[LAK on r2SCAN geometries] amorphous Ga-Zn oxide (Ga:Zn = 1:5), O atom (bonded to 1 Ga and 3 Zn at 1.89 to 2.17 Å), defect-free, quenched sample 7 (remark: such values missed their lab check; a learned potential made the glass): ¹⁷O C_Q = -2.42 MHz
[harmonic transition-state theory on rev-vdW-DF2] the reaction SiH2I2* → SiHI2* + H* on Si-terminated tetragonal WSi2(112) precovered with 5.6 I per nm², 1.24 nm² cell (remark: this method missed its lab check on clean surfaces' barriers; the layer has a lower arrangement that the search missed; the barrier may be too high, as the path starts above the reactants' lowest state; the surface itself rearranges; the layer rearranges into a higher form than its reference, and a lower one may exist; may include a further rebuilding of the surface; a lower path, on which other bonds change too, may exist): log₁₀ of the reaction probability per gas-surface collision at 300 °C, without blocking by the layer = -20.2
[LDA on r2SCAN+rVV10 geometries] slab of Pca2_1 HfO2(111) in contact on both sides with the (111) surface of short-circuited silver electrodes, 6 cation layers thick, fcc Ag strained to match the film, abrupt interfaces, single domain, polarization referenced to cubic fluorite (remark: the same calculation in HSE06 missed its lab check; the electrode is strained by up to 7.0%; an electrode reconstructed): electron SBH at the interface on the tail side of the polarization vector = 1.64 eV, electron barrier height for polarization directed toward the interface = 1.05 eV, hole injection barrier at the electrode from which the polarization points away = 2.63 eV, p-type Schottky barrier with polarisation pointing towards the interface = 3.22 eV
[RPBE//rev-vdW-DF2] Al(CH3)2 adsorbed on Al/Ni-terminated NiAl(110) precovered with 3.2 PF3 per nm², 0.94 nm² cell (remark: the same calculation in rev-vdW-DF2 missed its lab check on clean surfaces): formation energy referenced to solid Al and gas-phase CH4 and H2 = 1.39 eV, adsorption energy difference from the bare surface (positive if weaker) = 0.57 eV
[LAK on r2SCAN geometries] amorphous indium gallium oxide with an atomic In:Ga ratio of 2:1, O atom (neighbours Ga at 1.96 Å (which has 5 O), In at 2.11 Å (5 O), In at 2.19 Å (5 O); 2.8 Å from the defect) at an O vacancy holding one H (charge +1; as H on metal; the missing O was bonded to 2 In and 1 Ga; nearest metals Ga at 1.9 Å, In at 2.1 Å, In at 2.4 Å, Ga at 3.0 Å and In at 3.1 Å) (remark: such values missed their lab check; a learned potential made the glass): ¹⁷O C_Q = 3.99 MHz, electric field gradient asymmetry parameter = 0.23
[r2SCAN+rVV10] one HF molecule on free-standing monolayer 1H-MoS2 with a vacancy of one Mo and three of its S neighbours (cut from the upper face), dissociatively chemisorbed (remark: the defect has reconstructed, with an atom moved to another site; one such state, which may not be the lowest): height of its centre of mass above the sheet's mid-plane = -1.50 Å, lateral dist. from CoM to defect center = 1.97 Å, Bader charge of the molecule's atoms together = -0.61 e, minimum distance between H of the molecule and S of the sheet = 1.37 Å, minimum distance between F of the molecule and Mo of the sheet = 2.13 Å, F-H distance between the molecule's formerly bonded atoms = 2.398 Å
[r2SCAN on HSE06 geometries] zircon (ZrSiO4), fluorine-for-oxygen substitution, charge 0, spin 1/2, about Cs symmetry, nucleus: Zr with 8 O at 2.12 to 2.31 Å, 3.63 Å from the atom with the most spin (remark: this charge is never the stable one): spin-up minus spin-down electron count in the atom's Voronoi cell = 0.009 electrons
[HSE06 on r2SCAN geometries] amorphous 3:1:1 indium-gallium-zinc oxide, O atom (bonded to 4 In; 3.53 Å from the defect) at an O vacancy (charge +2; the missing O was bonded to 4 In; nearest metals In at 2.2 Å, In at 2.5 Å, In at 2.6 Å, In at 2.7 Å and In at 3.1 Å) (remark: such values missed their lab check; a learned potential made the glass; the sign means little, as η is near 1): ¹⁷O C_Q = 3.63 MHz